Computed values

Q: What does RPBE//r2SCAN+rVV10 give for the reaction Ge2H6(g) → Ge2H5* + H* (dissociative adsorption) at neighbouring atoms of two dimers in one row (bare Si and bare Si) on 2×1-reconstructed clean Si(001) (2.36 nm² simulation cell) (remark: not checked against measurements)?
A: The adsorption energy prior to reaction, negative for binding is 0.07 eV and the reaction energy with the separated reactants as the zero of energy, to the product is -1.61 eV.

Q: What does LC-ωPBE-D3(BJ)/SMD//B3LYP-D4 give for the aqueous cleavage of the Si-N bond of Si(OSiH3)3-NHSiH3 (a cluster model of silicon oxynitride) by acid hydrolysis with H3O⁺ (3 further explicit waters, etchant at 1 mol/L, an alternative to the lowest path found, associative path) (remark: this method missed its lab check; ωB97M-V's Si-N barriers are far below those from measured etch rates)?
A: The largest free energy barrier at 25 °C measured from the reactants or any preceding minimum is 54.5 kJ/mol.

Q: What does ωB97M-V//ωB97X-D3(BJ) give for the gas-phase reaction GeCl3(NH2)⁻ → GeCl2(NH2)⁻ + Cl (remark: not checked against measurements)?
A: The dissociation energy at 0 K is 2.18 eV.

Task: estimate the B3LYP-D4/C-PCM result for the first transition state in the aqueous oxidation of the Si-H bond of Si(OH)2F-H by peracetic acid (3 further explicit waters, etchant at 1 mol/L, multistep oxidation; at this point: Si-O forms and H transfer).
Answer: Si–H distance to the leaving group 1.470 Å, imaginary frequency magnitude 230 1/cm, Si-O distance (forming bond) 2.148 Å and ∠(forming bond, bond to LG) 75 °

Q: What does B2GP-PLYP-D3(BJ)//ωB97X-D3(BJ) give for gaseous IrCl(CO)2 (name: dicarbonylchloroiridium) (remark: not checked against measurements)?
A: The vertical ionization energy is 9.77 eV, the first adiabatic ionization energy is 9.68 eV, the electron affinity at the fixed neutral geometry is 1.67 eV, the adiabatic electron affinity Eea is 2.16 eV and the vertical detachment energy of the anion is 2.71 eV.

Q: What does HSE06 hybrid DFT give for an O vacancy with added NH near the a-Al2O3/a-InGaZnO4 interface (in the amorphous InGaZnO4, 2.4 Å away from interface 1) (remark: one site in one model)?
A: The net spin magnetic moment in charge state +1 is 1 Bohr magnetons and the largest Hirshfeld atomic magnetic moment, on N, in charge state +1 is 0.77 Bohr magnetons.

Task: estimate the harmonic transition-state theory on RPBE//rev-vdW-DF2 result for O2* dissociation to 2 O* on CH2CHCH2/Ir(111) at a coverage of 1.9 CH2CHCH2/nm² (periodic surface cell of 1.03 square nanometres) (remark: any barrier to entering the layer is left out).
Answer: decadic logarithm of the reactive sticking coefficient at 300 °C in the absence of blocking by the layer 0.0

Task: estimate the r2SCAN meta-GGA result for a Ga atom (bonded to 4 O; to 5 O without the defect; 2.92 Å from the defect) at an O vacancy holding one H (charge -1; as H on metal; the missing O was bonded to 1 Ga and 3 Zn; nearest metals Zn at 1.8 Å, Zn at 1.9 Å, Zn at 2.0 Å, Ga at 3.0 Å and In at 3.3 Å) in amorphous-phase InGaZnO4 (remark: not checked against measurements; a learned potential made the glass; it may ionize in a larger cell; metals trap two of the electrons, and in HSE06 such forms are almost never as stable as charge +1; without the cell's charged background, about 0.2 eV higher per unit of positive charge; with the core hole its sign may differ).
Answer: ΔEB(Ga 1s, initial state) with respect to the pristine-film Ga average 0.00 eV and Ga 1s binding energy shift in the initial-state approximation, relative to the same atom without the defect -0.10 eV

Q: What does rev-vdW-DF2 give for CH3* on Ru(0001) (periodic surface cell of 1.02 square nanometres) (remark: at best metastable in rev-vdW-DF2; a forced packing, past saturation)?
A: The Φ(θ = 12.8 nm⁻²) is 4.17 eV and the mean Bader charge per adsorbate at 12.8 per nm² is -0.24 e.

Q: What does rev-vdW-DF2 give for solid Cu3(C5ClF6N2)3 (C5ClF6N2 has SMILES FC(F)(F)c1n[n-]c(C(F)(F)F)c1Cl) (molecular crystal, space group P-1, 2 formula units per primitive cell, an ordered model of a disordered crystal)?
A: The mean bond length ⟨d(Cu–N)⟩ is 1.856 Å, the shortest intermolecular d(F···C) is 2.96 Å, the minimum intermolecular Cl–Cl distance is 3.39 Å, the minimum intermolecular F–F distance is 2.76 Å and the shortest intermolecular d(Cu···F) is 3.07 Å.

Task: estimate the PBEsol ΔSCF on r2SCAN+rVV10 geometries result for a C atom (bonded to 2 H and 2 C; C-C 1.52 to 1.53 Å) of gaseous butylphosphonic acid (BuPO3H2) (isolated molecule).
Answer: C 1s binding energy (referenced to the vacuum level, calibrated to one measured line) 290.82 eV and XPS chemical shift of C 1s vs. C bonded to 4 H in CH4(g) -0.02 eV

Q: What does r2SCAN meta-GGA give for a Zn atom (bonded to 4 O; to 5 O without the defect; 3.58 Å from the defect) at an O vacancy holding two H (charge 0; as two H on metals; the missing O was bonded to 1 In, 1 Ga and 2 Zn; nearest metals Zn at 1.9 Å, Ga at 1.9 Å, Zn at 2.2 Å, In at 2.8 Å and Ga at 3.4 Å) in non-crystalline In–Ga–Zn oxide with [In]:[Ga]:[Zn] = 3:1:2 (remark: such values missed their lab check; a learned potential made the glass)?
A: The C_Q(⁶⁷Zn) is 16.7 MHz and the asymmetry parameter η of the electric field gradient tensor is 0.66.

Q: What does rev-vdW-DF2 give for HF* → F* + H* on Si/Ti-terminated Ti5Si3(0001) (remark: not checked against measurements; the program warned about an electronic state)?
A: The ΔE of reaction with adsorbates at infinite separation is -3.40 eV.

Q: What does HISS give for a Si dangling bond (backed by three C) with added F near the interface of nitrided SiO2 on the polar faces of 4H-SiC (0.7 Å into the 4H-SiC from interface 1, the Si face, (0001), of 4H-SiC against nitrided SiO2) (remark: one site in one model; the site was built around H, so may be tight; a lower structure may be missing; not checked against measurements)?
A: The energy change on passivation with the atomic chemical potential set by F2 molecules and the Fermi level at the center of the 4H-SiC bandgap (negative if energy is released) is -5.89 eV and the passivation reaction energy (negative if exothermic) from HF, releasing 1/2 H2 (Fermi level at mid-gap of 4H-SiC) is -2.85 eV.

Task: estimate the PBE0-D3(BJ) result for gaseous AlCl3(AsH3).
Answer: electric dipole moment 5.23 D, HOMO eigenvalue -8.71 eV, computed HOMO/LUMO gap, ΔEH-L 7.59 eV, ZPE 77.2 kJ/mol, S°(298 K) 399 J/(mol K) and harmonic frequency of the strongest IR band 575 1/cm

Task: estimate the ωB97M-V//ωB97X-D3(BJ) result for the gas-phase ion-pair formation e⁻ + [GaH3]2 → GaH3⁺ (as loosely held pieces) + GaH3⁻ + e⁻ (remark: not checked against measurements).
Answer: minimum energy thermochemically required for the reaction at 0 K 10.97 eV